Computed values

Crystal & Symmetry & System & Method & Remark & Result \\
\hline
F_O in a-InGaZnO₄ & - & charge +1, as a fluoride ion, with F bonded to Ga at 1.97 Å, Zn at 1.98 Å & r2SCAN & a learned potential made the glass & highest harmonic wavenumber of the defect's atoms, with the host held 367 cm-1; Bader charge of that F -0.79 e \\
atomic F adlayer on Al/Ir-terminated IrAl(110) & - & 1.02 nm² cell & optB88-vdW//rev-vdW-DF2 & not checked against measurements & mean formation energy per adsorbate (1.0 per nm², against F2(g)) -3.48 eV \\
BaAl2Si2 & Pnma & r2SCAN structure, axes b < a < c & LAK + Boltzmann transport with a constant mean free path & not checked against measurements; its Fermi surface is small, so slight doping could change this greatly & transverse orbital magnetoresistance Δρ/ρ (averaged over three axes, with field times mean free path at 100 T nm) 5.1 %; transverse orbital magnetoresistance Δρ/ρ (averaged over three axes, with field times mean free path at 1000 T nm) 280 %; longitudinal orbital magnetoresistance Δρ/ρ (averaged over three axes, with field times mean free path at 100 T nm) 0.48 %; longitudinal orbital magnetoresistance Δρ/ρ (averaged over three axes, with field times mean free path at 1000 T nm) 4.1 % \\
amorphous In-Ga-Zn-O (In:Ga:Zn = 3:1:2) & - & Zn atom (neighbours O at 1.89, 1.99 and 2.06 Å; nearest metal Zn at 2.82 Å; 2.08 Å from the defect) with the most spin in its sphere at an O vacancy (charge +1; the missing O was bonded to 1 In, 1 Ga and 2 Zn; nearest metals Zn at 2.1 Å, Zn at 2.1 Å, In at 2.5 Å, Ga at 2.9 Å and Ga at 3.2 Å) & HSE06 on r²SCAN geometries & not checked against measurements; a learned potential made the glass; it may ionize in a larger cell; the isotropic part lacks core polarization; this form is never the stable one in HSE06 & isotropic ⁶⁷Zn hyperfine coupling 307 MHz; principal ⁶⁷Zn hyperfine value (smallest in size) 297 MHz; principal ⁶⁷Zn hyperfine value (middle in size) 299 MHz; principal ⁶⁷Zn hyperfine value (largest in size) 323 MHz \\
an extra Ru atom in amorphous HfSiO4 & - & charge 0, mean over cells & HSE06 on r²SCAN geometries & not checked against measurements; a learned potential made the glass; an electronic state is unsure & barrier to migrate 10 Å from its lowest site 1.62 eV \\
gas-phase reaction AlCl2(NEtMe) → AlCl2(NHMe) + C2H4 & - & - & PBE0-D3(BJ) & not checked against measurements & reaction enthalpy at 298 K 90.3 kJ/mol; reaction entropy at 298 K and 1 bar 163 J/(mol K) \\
amorphous In₂O₃ (a-In₂O₃) & - & In atom (neighbours O at 2.03, 2.10, 2.16, 2.20 and 2.25 Å; nearest metal In at 3.32 Å; 2.56 Å from the defect) at interstitial H (charge +1; as a hydroxyl; nearest metals In at 2.6 Å, In at 2.7 Å, In at 2.8 Å, In at 2.9 Å and In at 3.1 Å) & LAK ΔSCF on r²SCAN geometries & not checked against measurements; a learned potential made the glass; without the cell's charged background, about 0.2 eV higher per unit of positive charge & core-level In 3d binding-energy shift (relative to its element's mean in the defect-free film) 0.37 eV \\
adsorbate-free W(100) & - & one impact of a neutral 15 eV He atom, incident along the normal, on a line that passes 1.36 Å from W at the top and 1.23 Å from W 1.5 Å below the top, slab at 0 K, at the moment of the greatest force on the projectile & RPBE on r²SCAN geometries & not checked against measurements; one trajectory, not a mean & potential energy (relative to the slab at rest and the projectile far away) 11.85 eV \\